DFT results

MACE-MPA-0 (machine-learned potential) predicts that tetragonal Ba2HfO4 (#139) (at a pressure of 12 GPa) has a lowest optical phonon at the zone centre (negative if imaginary) of 100.6 cm⁻¹.
EAM (force field) predicts that rhombohedral Fe5Co4Ni (#166) (+1.5% (0001) biaxial strain) has an energy relative to the unstrained cell of 5.903 meV/atom and a mean in-plane stress, positive in tension of 5.386 GPa.
r2SCAN gives stishovite (SiO2) (P42/mnm) a bulk modulus of 310 GPa. Measurements on it find a bulk modulus of 313 GPa (stishovite, isothermal, fitted with K' = 1.7).
HSE06@PBE predicts that a free-standing 2D crystal of In3Al2GaSe6 (uniaxial strain of +2.25% parallel to the shortest primitive vector) (remark: doubtful) has an ionization potential of 6.6 eV.
r2SCAN+rVV10 gives monoclinic PdNiGeSi (#6) (remark: doubtful: it includes the strain energy of another functional's geometry) an energy of formation of -0.4 eV per atom.
PBE predicts that cubic Mn3ZnN (#221) (remark: not the ground state) has a mean distance to the nearest neighbour of 2.048 Å, a lattice constant a of 3.783 Å and a mean distance from the Mn site to its 2 nearest neighbours of 1.891 Å. In experiments on Mn3ZnN (Pm-3m), a = 3.902 Å (Mn4N type, 293 K).
PW91 predicts that monoclinic HfZr2O6 (#5) (under uniaxial strain of -3% in the [001] direction, other dimensions fixed) has a computed band gap of 4.6 eV.
LDA gives monoclinic ordered Sb2Se0.5Te2.5 (#12) (-1% [100] uniaxial strain) a longest distance from Te to its first shell of neighbours of 3.095 Å and a mean transverse strain of 0.282 %.
PBE predicts that orthorhombic OsFe5Pt2 (#65) has an energy of formation of 0.0 eV per atom.
Stillinger-Weber (force field) gives monoclinic HgZn5Se6 (#6) a volume of 24 Å³ per atom.
EAM (force field) predicts that hexagonal TaWNi6 (#187) has a lowest optical phonon at the zone centre (negative if imaginary) of 46.41 cm⁻¹.
PBEsol gives orthorhombic ordered Ga0.8Al0.2As (#44) (-2.25% [100] uniaxial strain) a volume of 23 Å³ per atom.
PBEsol gives monoclinic LiNbO3 (#12) a shortest distance from Nb to another atom of 1.943 Å.
optB88-vdW predicts that trigonal ScGe2InTe5 (#156) (at a pressure of 2 GPa) has a density of states within about 0.2 eV of the Fermi level of 0.414 states/eV per atom.
r2SCAN+rVV10 gives PbZrO3 (P4mm) an energy relative to the I4/m structure of -64.05 meV/atom.
PBEsol predicts that ScNbMo2Fe2 (Imm2) (+0.5% uniaxial strain along [010]) has a volume of 15 Å³ per atom.